First-principles data

crystal; symmetry; case; theory; remark; result
Pd₂BaP₄; No. 139; S on the P site, 1 out of 16; HISS+SOC; -; DOS within ~0.4 eV of EF 0.159 states/eV per atom
Ni₆FeCr; No. 123; -; DFT-r2SCAN; -; "lattice parameter a 3.529 Å; unit-cell parameter c 7.055 Å"
SnHgCuAgTe₄; No. 82; neutral Hg-on-Cu antisite defect, 32 atoms per supercell; DFT-HSE06; -; calculated HOMO-LUMO energy gap ΔEHL 0.000 eV
RhRu₅(101̄0) slab; No. 155; slab thickness = 6.7 Å; HISS; -; calculated bandgap energy 0.00 eV
YBO₂Se; No. 36; -; DFT-r2SCAN; -; average volume per atom 19.4 Å³ per atom
CrRu5Al4; P4/mmm; -; DFT-r2SCAN; -; formation energy per atom -0.57 eV/atom
SnGa₃Ni₄Sr₂; No. 21; Cu on the Ni site (site 2 of 3), 1 out of 12; DFT-r2SCAN; -; "lattice parameter a 6.091 Å; unit-cell parameter b 6.156 Å; unit-cell parameter c 9.836 Å; doped-site bond distance d_avg, averaged over the 4 nearest neighbours 2.473 Å; change in average atomic volume 0.567 %"
AlLa₂Mg(1 1 0) slab; No. 225; slab thickness = 13.5 Å; DFT-r2SCAN; -; calculated bandgap energy 0.00 eV
NiZr₂Si₂; No. 12; Ge on the Si site (4-fold site), 1 out of 12; DFT-HSE06; -; substitution energy 0.35 eV
Sb₄As₂Se₃; No. 12; -; SevenNet-l3i5 (machine-learned potential); doubtful: it relaxed to a cell whose proportions differ from the given one's by over 8%; bulk elastic modulus 18 GPa
Pt₃LaB; No. 99; -; WC; -; DOS within ~0.4 eV of EF 0.186 states/eV per atom
SnNiSc(1 0 0) slab; No. 62; slab thickness = 6.6 Å; HSE12; -; calculated bandgap energy 0.00 eV
NbTa₂VC₄; No. 166; Cr on the Nb site, 1 out of 4; DFT-PBEsol; -; substitution energy 1.77 eV
Sc3Pt2; P-3m1; (10-10) surface, 11.8 Å film; DFT-r2SCAN; -; work function 3.78 eV
KCuS; Pnma; -; PET-OMat-S (machine-learned potential); -; formation energy per atom -0.77 eV/atom
In₄MgSr₅(1 1 0) slab; No. 123; slab thickness = 8.6 Å; HSE12s; -; calculated bandgap energy 0.00 eV